- Hf₂TiSnS₈ (Pm), two-dimensional structure, 2-layer stack: HSE03 (remark: doubtful) CBM depth below vacuum 5.67 eV
- Al₃PAs₂ (Imm2), aluminum-site cadmium (CdAl) (next to 2 As and 2 P), 1 out of 15: PBE energy of substitution 1.59 eV